Formula, Space group, System, Method, Remark, Result
C, Fd-3m, Sr on C's site, hybrid DFT (HSE06), this charge state isn't settled, "shortest Sr–C separation, defect charge +2 2.03 angstrom; displacement of Sr from the lattice site in charge state +2 0.08 angstrom; shortest Sr–C separation, defect charge +1 2.00 angstrom; displacement of Sr from the lattice site in charge state +1 0.12 angstrom; shortest Sr–C separation, defect charge 0 1.98 angstrom; displacement of Sr from the lattice site in charge state 0 0.24 angstrom"
the gas-phase dissociative electron attachment e⁻ + HfEt(NMe2)2 → Hf(NMe2)2 + C2H5⁻, -, -, PBE0-D3(BJ)//ωB97X-D3(BJ), not checked against measurements, thermochemical onset at 0 K 3.18 eV
"ZnEt2 adsorbed on Si0.5Ge0.5(100), with OH on each dimer's Si and H on its Ge, on alternate sides of the row", -, "coverage 0.82 per nm², reacted: split into ZnC2H5 (on Ge and O) and C2H5 (on Si), 1 Zn-C bond opened", r2SCAN+rVV10, not checked against measurements; one random arrangement of the alloy; other products may be lower, energy change on reactive adsorption of the gas-phase molecule (negative if exothermic) -1.40 eV
polar orthorhombic (Pca21) ZrO2 with Al on 6.25% of the cation sites and F on 3.12% of the anion sites, -, "stress-free, one quasi-random Zr30Al2O62F2 cell", r2SCAN+rVV10, -, theoretical density 5.876 g cm⁻³; effective polar optical phonon frequency 298 cm⁻¹
model 3 of the SiO₂/Si(001) interface, -, "O atom (bonded to 2 Si at 1.61 to 1.62 Å with an angle of 139°; 3.8 Å from the defect's centre; 3.0 Å into the amorphous SiO2 from the interface) at a Si dangling bond (backed by three Si, a centre of the Pb family) with added Cl (charge 0; 0.2 Å into the Si from the interface) in a stack", r2SCAN ΔSCF on HSE06 geometries, atoms' shifts narrowly missed their lab check; one small model of the interface, "ΔBE (O 1s, same atom, with defect minus without) -0.11 eV"
interstitial F in amorphous Ga-Zn oxide (Ga:Zn = 2:1), -, "at a site where it rests at charge -1 as a fluoride ion, with F bonded to Ga at 1.83 Å, Zn at 2.28 Å, Fermi level at the conduction band minimum, against ½F2", DFT (r2SCAN), a learned potential made the glass; not checked against measurements; one site in one model, formation energy at charge -1 -3.64 eV
"single Sn atom on free-standing ML 1H-WS₂ with an in-plane S divacancy, both vacancies in the top face at adjacent sites", -, "adatom arriving from the upper side, at its relaxed position", r2SCAN+rVV10, -, Bader partial charge of tin 0.45 e; Hirshfeld spin moment of Sn 0.35 μB; net magnetic moment (spin) 2 μB; minimum Sn–W separation 2.94 angstrom
β-gallia, -, "Cr_Ga center, charge +2, spin 1/2, on the Ga site with 4 O at a mean 1.84 Å, about Cs symmetry, nucleus: Ga with 4 O at 1.82 to 1.92 Å, 3.06 Å from the atom with the most spin, mean of 2 alike", hybrid DFT (HSE06), the isotropic part lacks core polarization, gallium-69 hyperfine parameter along the principal axis of weakest coupling 34.5 MHz; intermediate-magnitude principal value of the ⁶⁹Ga hyperfine tensor 34.6 MHz; ⁶⁹Ga principal hyperfine coupling constant (largest in magnitude) 44.3 MHz
InGaZnO₄ in the amorphous phase, -, "O atom (neighbours Ga at 1.90 Å (which has 5 O), Zn at 1.98 Å (3 O), In at 2.19 Å (4 O), In at 2.42 Å (4 O); 2.84 Å from the defect) at an O vacancy (charge +1; the missing O was bonded to 2 In, 1 Ga and 1 Zn; nearest metals Zn at 2.2 Å, In at 2.2 Å, In at 2.4 Å, Ga at 2.8 Å and Zn at 3.2 Å)", DFT (r2SCAN), a learned potential made the glass; it may ionize in a larger cell; this form is never the stable one in HSE06, l = 0 component of the spin population in the atom's PAW augmentation sphere 0.012 electrons; spin-up minus spin-down p occupancy of the atom's PAW sphere 0.054 electrons
polar orthorhombic (Pca21) Hf₀.₅Zr₀.₅O₂ with La on 6.25% of the cation sites and compensating vacancies on 1.56% of the O sites, -, "epitaxially strained to the (001) plane of the polar phase at +1% biaxial strain, in its own lowest-energy orientation, single Hf₁₅Zr₁₅La₂O₆₃ SQS", r2SCAN+rVV10, not checked against measurements, calculated VBM–CBM gap (counting any defect levels) 3.95 eV
aqueous cleavage of the Ge-O bond of GeH2(GeH3)-OH (a cluster model of germanium) by HF2⁻, -, "explicit solvation by 3 further H2O, 1 mol dm⁻³ etchant, by an associative mechanism", r2SCAN-D4/SMD//B3LYP-D4, "this method missed its lab check; no saddle was found, so a constrained structure stands in for it", Gibbs free energy of the first transition state (Ge-F bond formation and H transfer) relative to the separated reactants at 25 °C 55.0 kJ/mol; Gibbs free energy change ΔG on going from the separated reactants to the second TS (Ge–O scission) at 25 °C 30.3 kJ/mol
reaction of [Zn(C₂H₄NO₂)(H₂O)₄]⁺ with C₂H₄NO₂⁻ in water yielding dissolved [Zn(C₂H₄NO₂)₂(H₂O)₂] plus 2 H₂O, -, "ligand, in any protonation state: glycinate", PBE0-D3(BJ)/SMD//B3LYP-D4 with no outer waters, the same calculation in ωB97M-V/SMD missed its lab check; the method's mean absolute error on like measurements is 8.8 log units, decadic logarithm of the complexation constant at 25 °C 11.5
α-trisilicon tetranitride, -, Tiᵢ center, DD-RSH-CAM, a lower state may be missing; this method missed its lab check on levels, full width at half maximum of the emission band at 300 K for hole capture at charge +1 0.58 eV
gas-phase ion-pair formation e⁻ + 1-C4H8 → allyl⁺ + CH3⁻ + e⁻, -, "parent molecule: 1-butene, allyl: allyl radical", ωB97M-V//ωB97X-D3(BJ), not checked against measurements, thermochemical onset at 0 K 11.14 eV
diamond cubic elemental silicon, -, "Pt_Si center, net magnetization 1 μB (q = +1), 0 μB (q = 0)", DFT (r2SCAN), "the spin is unsure; the carrier changes its orbital on the way; from an extrapolated curve; such barriers missed their lab check, and real ones can be far lower", "classical hole-capture energy barrier from the crossing of the configuration-coordinate curves, initial charge 0 0.04 eV"
aqueous equilibrium [Bi(C3H4N2)(H2O)7]³⁺ ⇌ [Bi(C3H4N2)(OH)(H2O)5]²⁺ + H2O + H⁺, -, "ligand, in any protonation state: imidazole", ωB97M-V/C-PCM//B3LYP-D4 with no outer waters and a literature proton hydration energy, the same calculation in ωB97M-V/SMD missed its lab check, "dissociation constant (pKa, 25 °C) -5.3"
reaction 5 Al(CH3CH(CH2)CH3)3(g) + TiCpCl3(g) → Al3Ti(s) + AlCp(g) + AlCl3(g) + 15 CH3C(CH2)CH3(g) + 15/2 H2(g), -, -, r2SCAN+rVV10//rev-vdW-DF2, "this method missed its lab check, putting depositions too far uphill", "ΔE_rxn (electronic) 12.97 eV; thermodynamic driving force as ΔG of reaction at 200 °C, each gas at 1 bar -2.18 eV; thermodynamic driving force as ΔG of reaction at 300 °C, each gas at 1 bar -4.86 eV; thermodynamic driving force as ΔG of reaction at 400 °C, each gas at 1 bar -7.55 eV"
amorphous In-Ga-Zn oxide (In:Ga:Zn = 4:2:3), -, "Zn atom (bonded to 6 O; to 5 O without the defect; 3.64 Å from the defect) at an O vacancy (charge +2; the missing O was bonded to 2 In, 1 Ga and 1 Zn; nearest metals Ga at 2.0 Å, In at 2.1 Å, In at 2.5 Å, Zn at 2.6 Å and Zn at 3.2 Å)", HSE06 on r2SCAN geometries, "such values missed their lab check; a learned potential made the glass; the sign means little, as η is near 1", ⁶⁷Zn quadrupole coupling constant (C_Q) -10.8 MHz
clean (100)-oriented TiN surface, -, "N atom (bonded to H and 2 C) of intact adsorbed imidazole, adsorbed at an areal density of 0.86/nm²", PBEsol ΔSCF on r2SCAN+rVV10 geometries, "not checked against measurements; the hole is probably overscreened in this small cell; a charge-transfer final state, so the main line may lie higher", "core-level N 1s binding-energy shift (relative to N bonded to H and 2 C in gaseous imidazole, after adding the adsorbate-free surface's work function) -2.00 eV"
YF₃ (010), -, "reaction Y* + 3 F* + 3 Si(CH3)3(OCH3)(g) → Y vacancy + Y(OCH3)3(g) + 3 SiF(CH3)3(g) at a top Y atom (originally bonded to 8 F), surface area of 1.66 nm² per cell", RPBE//r2SCAN+rVV10, r2SCAN+rVV10 missed its lab check on which materials etch, energy of the overall reaction per atom removed 3.53 eV
S_Al substitutional defect at the Σ9 (221)[11̄0] symmetric tilt GB in NiAl (CsCl type), -, A = 0.74 nm² per solute, DFT (r2SCAN), not checked against measurements; the cut leaves faces that lie above the crystal's plain ones, "Δ(2γ_int) per solute atom in the Rice-Wang model, solute at its most stable site on either fracture surface (negative = embrittling) -2.19 eV; change in the Griffith work of interfacial separation due to the solute (most stable site on either fracture surface) -0.48 J/m²; FS segregation energy of the solute from a substitutional site in bulk NiAl, minimum-energy site on either fracture surface (negative = bound) -3.86 eV"
Ta (elemental tantalum), "Im3̄m, #229", "sodium diffusing by the vacancy mechanism, substitutional on the Ta site, paired with V_Ta", optB86b-vdW on r2SCAN geometries, the same calculation in r2SCAN missed its lab check on differences between solutes, Q with thermal equilibrium vacancies 3.45 eV; Ea for diffusion at constant cv 0.27 eV
nitrided SiO₂ layer on the basal faces of 4H-SiC, -, C atom (bonded to 4 Si at 1.72 to 1.85 Å; 7.1 Å from the defect's centre; 1.8 Å into the 4H-SiC from the interface at the Si face (0001) of 4H-SiC) at interstitial H (charge -1; 5.3 Å into the amorphous SiO2 from the interface at the Si face (0001) of 4H-SiC) in a stack, r2SCAN ΔSCF on HSE06 geometries, atoms' shifts narrowly missed their lab check; one small model of the interface; atoms move off their sites, "ΔBE (C 1s, same atom, with defect minus without) -0.24 eV"
gas-phase reaction Sc(vinyl)3 → Sc(vinyl)2 + vinyl, -, -, PBE0-D3(BJ), -, length of the Sc-C bond to the dissociating ligand before dissociation 2.141 angstrom; total Wiberg-Mayer bond order to the dissociating ligand 0.70; relaxed force constant (1/compliance constant) of the scissile bond 195 N/m; net Bader charge on the leaving group in the reactant -0.62 e; electronic dissociation energy with fragments kept at their geometries in the reactant 381 kJ/mol
AlCTi₂, "P6₃/mmc, #194", Si_C center, PBEsol on r2SCAN geometries, not checked against measurements, "heat of solution of silicon (references: bulk Si, diamond-phase carbon) 3.48 eV"
amorphous In2O3, -, "In atom (bonded to 6 O; 3.98 Å from the defect) at an O vacancy (charge +2; the missing O was bonded to 3 In; nearest metals In at 2.5 Å, In at 2.9 Å, In at 3.2 Å, In at 3.6 Å and In at 3.8 Å)", HSE06 on r2SCAN geometries, "such values missed their lab check, which had only other elements; a learned potential made the glass; includes a lasting rearrangement of the glass", ¹¹⁵In quadrupole coupling C_Q (eQV_zz/h) -333 MHz
antipolar o-Hf₀.₇₅Zr₀.₂₅O₂ (Pbca), -, "fully relaxed, single Hf₂₄Zr₈O₆₄ SQS", DFT-PBEsol, -, shortest edge length of the pseudo-cubic unit cell 4.999 angstrom; median of the three pseudocubic lattice parameters 5.052 angstrom; longest pseudocubic axis 5.226 angstrom
the gas-phase dissociative electron attachment e⁻ + n-C6H14 → CH3CHCH2CH2CH2CH3 + H⁻, -, parent molecule: hexane, ωB97M-V//ωB97X-D3(BJ), not checked against measurements, thermochemical onset at 0 K 3.39 eV
atomic oxygen on the (0001) surface of ruthenium precovered with 1.3 ethylcyclopentadienyl groups per square nanometer, -, in-plane cell area 1.59 nm², rev-vdW-DF2, -, shortest O–Ru bond length between adsorbate and surface 1.99 angstrom
the gas-phase dissociation BH(OMe)2 → BH(OMe) + OCH3, -, -, CCSD(T)//ωB97X-D3(BJ), not checked against measurements, ΔE_diss(0 K) 5.85 eV
aqueous cleavage of the Ge-O bond of Ge(OH)3-OSi(OH)3 (a cluster model of SiGe's oxide) by H2O2 (keeping its O-O bond), -, "explicit solvation by 3 further H2O, 1 mol dm⁻³ etchant, by an associative mechanism", r2SCAN-D4/SMD//B3LYP-D4, this method missed its lab check, ΔG(separated reactants → product complex) at 25 °C 23.9 kJ/mol
gaseous Me2C=CH2, -, name: isobutene, ωB97M-V//ωB97X-D3(BJ), -, cation energy change on optimisation from the neutral molecule's geometry -0.29 eV